Simulation summary

With r2SCAN+rVV10, we obtain for a-Si$_{25.7}$Al$_{7.7}$Ca$_{1.8}$O$_{64.8}$ (remark: a learned potential made the glass) a Cahill-Pohl minimum thermal conductivity at 300 K of 1.1 W/(m K), a Cahill-Pohl minimum thermal conductivity at high temperature of 1.2 W/(m K), a longitudinal speed of sound of 5.94 km/s and a transverse speed of sound of 3.53 km/s. With r2SCAN+rVV10, we obtain for a-Si$_{27.4}$Ba$_{16.1}$O$_{27.7}$N$_{28.8}$ (remark: a learned potential made the glass) a Cahill-Pohl minimum thermal conductivity at 300 K of 0.85 W/(m K), a Cahill-Pohl minimum thermal conductivity at high temperature of 0.94 W/(m K), a longitudinal speed of sound of 5.05 km/s and a transverse speed of sound of 2.71 km/s. Calculations on amorphous germanium-antimony-selenium (38 at.% Ge, 25 at.% Sb and 37 at.% Se) with r2SCAN+rVV10 (remark: a learned potential made the glass; its conductivities tend to be high) yield a Cahill-Pohl minimum thermal conductivity at 300 K of 0.36 W/(m K), a Cahill-Pohl minimum thermal conductivity at high temperature of 0.37 W/(m K), a longitudinal speed of sound of 2.86 km/s and a transverse speed of sound of 1.60 km/s. With r2SCAN+rVV10, we obtain for amorphous Si35Te65 (remark: a learned potential made the glass; its conductivities tend to be high) a Cahill-Pohl minimum thermal conductivity at 300 K of 0.25 W/(m K), a Cahill-Pohl minimum thermal conductivity at high temperature of 0.25 W/(m K), a longitudinal speed of sound of 2.31 km/s and a transverse speed of sound of 1.26 km/s. With r2SCAN+rVV10, we obtain for a-Ge$_{14.2}$Zr$_{10}$Nb$_{5.8}$Si$_{2.3}$O$_{67.6}$ (remark: a learned potential made the glass) a Cahill-Pohl minimum thermal conductivity at 300 K of 0.90 W/(m K), a Cahill-Pohl minimum thermal conductivity at high temperature of 1.0 W/(m K), a longitudinal speed of sound of 4.87 km/s and a transverse speed of sound of 2.71 km/s. Calculations on amorphous zinc tungsten germanium oxide (Zn0.62W0.2Ge0.18O1.58) with r2SCAN+rVV10 (remark: a learned potential made the glass) yield a Cahill-Pohl minimum thermal conductivity at 300 K of 0.80 W/(m K), a Cahill-Pohl minimum thermal conductivity at high temperature of 0.86 W/(m K), a longitudinal speed of sound of 4.16 km/s and a transverse speed of sound of 2.14 km/s. With r2SCAN+rVV10, we obtain for amorphous Si86C14 at 2.431 g/cm³ (remark: a learned potential made the glass) a Cahill-Pohl minimum thermal conductivity at 300 K of 1.1 W/(m K), a Cahill-Pohl minimum thermal conductivity at high temperature of 1.4 W/(m K), a longitudinal speed of sound of 7.98 km/s and a transverse speed of sound of 4.72 km/s.